Simulation summary

ZrTe4 (zirconium telluride) (P4/mcc); DFT-r2SCAN; DOS near EF (about ±0.2 eV) 0.197 states/eV per atom; Voigt–Reuss–Hill shear modulus 23.08 GPa; E_VRH 54.23 GPa; C11 73.82 GPa; C12 14.74 GPa; C13 2.19 GPa
half-Heusler CoNbSb; DFT-HSE06 (remark: doubtful: the cells may be in different spin or electronic states, so their differences needn't come from the stated change); DOS near EF (about ±0.2 eV) 0.768 states/eV per atom; mean magnitude of the group velocity on the Fermi surface 3.859 10⁵ m/s
V-Pd-Cu-Au compound V6Pd2CuAu (Amm2); vdW-DF3-opt2; DOS near EF (about ±0.2 eV) 0.851 states/eV per atom
Hf-Zr-Mo-Cu compound HfZrMoCu (P4mm); DFT-PBEsol; DOS near EF (about ±0.2 eV) 0.863 states/eV per atom; mean magnitude of the group velocity on the Fermi surface 3.822 10⁵ m/s; Voigt–Reuss–Hill shear modulus 49.69 GPa; E_VRH 133.6 GPa; C11 228.7 GPa; C12 126.6 GPa
Y3S2 (yttrium sulfide) (R-3m); r2SCAN+SOC; DOS near EF (about ±0.2 eV) 0.853 states/eV per atom
VMoN (vanadium molybdenum nitride) (P4/nmm), on the lattice of NbMoN; DFT-PBEsol; DOS near EF (about ±0.2 eV) 0.833 states/eV per atom
CaYCuGa (F-43m); HSEsol; DOS near EF (about ±0.2 eV) 0.443 states/eV per atom; mean magnitude of the group velocity on the Fermi surface 5.936 10⁵ m/s; Voigt–Reuss–Hill shear modulus 32.75 GPa; E_VRH 82.84 GPa; C11 83.43 GPa; C12 46.29 GPa
Y2NiPtC (yttrium nickel platinum carbide) (P4/mmm); DFT-PBEsol; DOS near EF (about ±0.2 eV) 0.456 states/eV per atom; Voigt–Reuss–Hill shear modulus 59.85 GPa; E_VRH 155.9 GPa; C11 233.1 GPa; C12 64.25 GPa; C13 66.58 GPa
Hf-Rh-Pd-Cu compound HfRhPdCu (Pmmm); rev-vdW-DF2; DOS near EF (about ±0.2 eV) 0.202 states/eV per atom; mean magnitude of the group velocity on the Fermi surface 3.656 10⁵ m/s
W2SnP (P4mm); SOGGA11; DOS near EF (about ±0.2 eV) 0.571 states/eV per atom; mean magnitude of the group velocity on the Fermi surface 3.676 10⁵ m/s
Mg-Pt-Ag compound Mg6PtAg (I4/mmm); WC; DOS near EF (about ±0.2 eV) 0.287 states/eV per atom
Hf2TaC2 (hafnium tantalum carbide) (R-3m); DFT-HSE06; DOS near EF (about ±0.2 eV) 0.559 states/eV per atom
Ta-Nb-Mo compound TaNb2Mo5 (I4/mmm), -1.5% biaxial strain in the (001) plane; DFT-PBEsol; DOS near EF (about ±0.2 eV) 0.536 states/eV per atom; strain-induced change in total energy 10.54 meV/atom; mean in-plane stress (negative in compression) -7.234 GPa
W-Pt-Pd compound W2PtPd3 (Pmm2); DFT-PBEsol; DOS near EF (about ±0.2 eV) 0.567 states/eV per atom; Voigt–Reuss–Hill shear modulus 130.9 GPa; E_VRH 340.4 GPa; unscreened plasma energy averaged over polarisation directions 5.301 eV; ρ0λ averaged over transport directions 9.924 10⁻¹⁶ Ω m²; polycrystalline Poisson's ratio ν (Hill average) 0.300
B20 rhodium monogermanide (P213); rMS-RPBEl (remark: doubtful: the average over energy may be far from the value at the Fermi level itself, and can even change the other way); DOS near EF (about ±0.2 eV) 0.251 states/eV per atom
Ba-Ag-Al compound BaAgAl3 (I4mm); DFT-PBEsol; DOS near EF (about ±0.2 eV) 0.465 states/eV per atom; Voigt–Reuss–Hill shear modulus 34.66 GPa; E_VRH 87.16 GPa; C11 106.6 GPa; C12 22.14 GPa; C13 48.50 GPa